formula & space group & method & volume scaling exponent of the magnetic moment & B [GPa] \\
\hline
Mn3CrSe6 & R-3 & DFT-r2SCAN & 0.38 & 49.8 \\
CaNi5Cu7 & Imm2 & DFT-r2SCAN & 9.96 & 145 \\
cubic FeIrP & F$\bar{4}$3m, no. 216 & DFT-r2SCAN & 2.39 & 200 \\
La2CuIrO6 & P21/c & DFT-r2SCAN & -0.02 & 145 \\
tetragonal Sr$_{9}$In$_{4}$N & I4/m, no. 87 & DFT-r2SCAN & 1.43 & 24.0 \\
ScFeBC & P4/nmm & DFT-r2SCAN & 1.20 & 165 \\
tetragonal Ta$_{4}$Co$_{5}$ & I4/mmm, no. 139 & DFT-r2SCAN & 1.50 & 217 \\
tetragonal MoFePt$_{6}$ & P4/mmm, no. 123 & DFT-r2SCAN & 1.05 & 259 \\
orthorhombic Y$_{4}$Cu$_{3}$Al & Pmm2, no. 25 & DFT-r2SCAN & -0.46 & 66.9 \\
tetragonal Yb$_{2}$Ru$_{3}$Ga$_{10}$ & P4/mbm, no. 127 & DFT-r2SCAN & -0.84 & 120 \\
tetragonal V$_{4}$Cr$_{3}$Al & P4/mmm, no. 123 & DFT-r2SCAN & 6.19 & 126 \\
hexagonal ScFe$_{6}$Sn$_{6}$ & P6/mmm, no. 191 & DFT-r2SCAN & 0.75 & 106 \\